DFT results

When Li_Mg-v_O in rock-salt MgO (charge 0, spin 1/2, about C4v symmetry, nucleus: O with 6 Mg at 2.09 to 2.13 Å, 2.09 Å from the atom with the most spin, mean of 4 alike) is calculated with HSE, the a_iso(¹⁷O) is -18.3 MHz, the uniaxial hyperfine constant b of the oxygen-17 nucleus (A∥ = a + 2b) is -3.32 MHz, the eQV_zz/h at the ¹⁷O nucleus is -0.51 MHz, the EFG asymmetry (Vxx − Vyy)/Vzz is 0.81, the Voronoi spin population of the atom is 0.022 electrons and the s-orbital spin population in the atom's PAW sphere is 0.002 electrons.
We ran LAK with a full core hole on r2SCAN geometries on the O atom (of those within 4 Å) whose 1s level changes most at an O vacancy (charge +2) in a-InZnO (In:Zn = 1:1) (remark: such values missed their lab check; a learned potential made the glass; some sites aren't minima in HSE06; some sites include a lasting rearrangement of the glass) and found that its first-moment (centroid) shift ΔE of the O K-edge absorption versus the same atom in the defect-free host, mean for the 8 sites coordinated to 3 In and 1 Zn is -0.14 eV and its first-moment (centroid) shift ΔE of the O K-edge absorption versus the same atom in the defect-free host, mean for the 6 sites coordinated to 1 In and 3 Zn is -0.02 eV.
We ran BEEF-vdW on rev-vdW-DF2 geometries on an ordered monolayer of the phosphonic acid C4H11O3P (R-PO(OH)2 → RPO3H* + ½ H2, R = butyl) on bare RuAl(110) (remark: not checked against measurements; r2SCAN+rVV10's magnetism here may be an artefact; a small difference, which magnifies errors) and found that its ΔE_rxn per additional molecule for a coverage change from 3.19 to 3.99 nm⁻² (exothermic if negative) is -1.3 eV.
We ran HISS + transition-state theory with a kT/h prefactor on a Si dangling bond bonded to two O atoms and one Si atom near the interface between SiO2 and Si(111) (1.4 Å into the amorphous SiO2 from interface 1, total charge 0, reaction: Si-H → bare Si + H in a nearby bond) (remark: one path at one site in one model; the same calculation in HSE06 missed its lab check) and found that its log10 of the ZPE-corrected forward rate constant in s⁻¹ at 125 °C is -33.7 and its log10 of the ZPE-corrected forward rate constant in s⁻¹ at 400 °C is -14.4.
We ran r²SCAN on Ta on Nb's site in NbB2 (P6/mmm) and found that its QTAIM atomic charge q(Ta) is 1.55 e, its magnetic moment on the Ta atom is 0 Bohr magnetons, its relaxation volume ΔV_rel is -0.4 Å^3, its d_min(Ta-B) is 2.44 angstrom and its d_min(Ta-Nb) is 3.10 angstrom.
When Na on Cd's site at the Te core of the Frank partial of interstitial type in cubic CdTe (F-43m, No. 216) (b = 1/3⟨111⟩, ξ = ⟨110⟩, SF plane (111), best core geometry from the search, supercell length 18.5 Å per defect along the line) is calculated with dielectric-dependent r2SCAN hybrid on r2SCAN geometries (remark: the same calculation in r2SCAN missed its lab check in Si; includes the potential of a charged line, which depends on the cell), the defect–dislocation interaction energy at defect charge q = -1, with attraction counted as positive is 0.59 eV.
When a Hf atom (bonded to 6 O at 2.04 to 2.31 Å; 2.0 Å from the defect's centre; 3.9 Å into the monoclinic HfO2 from the interface) at an O vacancy (charge -2; 2.5 Å into the monoclinic HfO2 from the interface) in a stack of amorphous SiO2 with a monoclinic HfO2(001) overlayer is calculated with r2SCAN ΔSCF on HSE06 geometries (remark: atoms' shifts narrowly missed their lab check; one small model of the interface; the frozen core made Hf's shifts 21% too large in test molecules), the Hf 4f core-level shift (CLS) referenced to the same atom in the defect-free cell is -2.25 eV.
We ran HSE06 ΔSCF on r2SCAN+rVV10 geometries on a surface Si atom (bonded to 3 Si, and to F of the adsorbate; 5.4 Å below the adsorbate-free surface's top heavy atom) beside reacted XeF2 (split into Xe (with no bond to the surface) and 2 × F (on Si)) on Cl–Si(111) (one Si–Cl bond per top-layer atom) (adsorbate coverage of 0.87 per nm²) (remark: its lab check passed, but had no case like this; other products may be lower) and found that its Si 2p3/2 binding energy (referenced to the vacuum level of the adsorbate-free surface, calibrated to one measured line) is 106.40 eV and its ΔEB(Si 2p3/2) relative to the substrate line is 1.17 eV.
We ran r²SCAN on an O atom (bonded to 1 In and 3 Zn; 3.93 Å from the defect) at interstitial H (charge -1; as a hydroxyl; nearest metals Zn at 2.3 Å, In at 2.4 Å, Zn at 2.5 Å, Zn at 2.6 Å and In at 3.1 Å) in a-InZnO (In:Zn = 1:2) (remark: such values missed their lab check; a learned potential made the glass; it may ionize in a larger cell; metals trap two of the electrons, and in HSE06 such forms are almost never as stable as charge +1; includes a lasting rearrangement of the glass) and found that its ¹⁷O quadrupolar coupling constant C_Q is -2.79 MHz and its electric-field-gradient (EFG) asymmetry η is 0.73.
When AbA/BcB/AbA/CaC/AbA-stacked 5-layer MoSe2 (stacking notation starts at the bottom, capitals mark anions) is calculated with optB86b-vdW (remark: not checked against measurements), the average electrostatic potential at the atoms of layer 2 relative to those of layer 1 (layers numbered from the bottom) is -39.3 mV, the average electrostatic potential at the atoms of layer 3 relative to those of layer 2 (layers numbered from the bottom) is 49.6 mV, the average electrostatic potential at the atoms of layer 4 relative to those of layer 3 (layers numbered from the bottom) is 50.2 mV and the average electrostatic potential at the atoms of layer 5 relative to those of layer 4 (layers numbered from the bottom) is -58.0 mV.
We ran r2SCAN+rVV10//rev-vdW-DF2 on the cleavage of HCOOH* into CHOH* and O* on the (10-15) face of ruthenium predosed with 2.4 Me-amd per square nanometre (1.69 nm² cell, Me-amd: N,N'-dimethylacetamidinate) (remark: the same calculation in rev-vdW-DF2 missed its lab check on clean surfaces' barriers) and found that its reaction barrier measured from the adsorbed reactant is 0.53 eV and its transition-state energy relative to the separately adsorbed products is 1.55 eV.
We ran ωB97X-D3(BJ) on the protolytic elimination of HCl from Ta(OH)3Cl2 + H2O to form Ta(OH)4Cl in the gas phase and found that its reaction entropy ΔSr (298 K, 1 bar) is -10.0 J/(mol K) and its ZPE contribution to the enthalpy of reaction is -5.7 kJ mol⁻¹.
When the hydrolytic splitting of the Ge–Ge bond of the Ge model cluster GeH2(OH)-GeH3 in water with the help of NH3 (with 3 extra explicit water molecules and 1 M etchant, via an associative route) is calculated with PBE0-D3(BJ)/SMD//B3LYP-D4 (remark: this method missed its lab check; ωB97M-V's barriers for Ge and SiGe are far above those from measured etch rates), the Δ‡G at 25 °C (greatest increase from the reactants or any preceding local minimum) is 107.2 kJ mol⁻¹ and the lg(k/s⁻¹) per bond from Eyring theory at 25 °C and c(etchant) = 1 mol/L is -6.0.
When the reaction Al(hfac)* → Al* + hfac* on Al/Cu-terminated η2-CuAl(001) (axes b < c < a) (hfac: hexafluoroacetylacetonate) is calculated with rev-vdW-DF2 (remark: this method puts whole depositions too far uphill), the ΔE_rxn (species adsorbed separately) is 0.40 eV.
We ran r²SCAN on an O atom (bonded to 4 In; 2.79 Å from the defect) at an O vacancy (charge 0; the missing O was bonded to 4 In; nearest metals In at 1.6 Å, In at 1.9 Å, In at 2.0 Å, In at 2.7 Å and In at 3.6 Å) in amorphous mixed oxide of indium, gallium and zinc in the atomic proportions 4:1:1 (remark: not checked against measurements; a learned potential made the glass; with the core hole its sign may differ) and found that its initial-state O 1s core-level binding energy shift relative to the O average in the defect-free film is 0.46 eV and its initial-state contribution to the O 1s binding energy shift, referenced to the same atom with no defect present is 0.15 eV.
We ran r²SCAN on As-doped ZnO (P63mc, 1.39% of Zn sites substituted, 5.9×10²⁰ cm⁻³) (periodic neutral dopants, r2SCAN lattice of the undoped material, dopant site symmetry m, SOC not included) (remark: the same calculation in HSE06 missed its lab check; another form is close in energy, and other methods may prefer it) and found that its calculated electron-induced band gap change in the pristine host (jellium model, equal carrier density) is -0.012 eV, its blue shift of the absorption edge of the undoped host at the same electron concentration in jellium is 0.947 eV, its optical effective mass of the undoped host with the same number of electrons added in a jellium background is 0.395 m0 and its unscreened plasma energy ħω_p of the undoped host at the same electron density in jellium is 1.43 eV.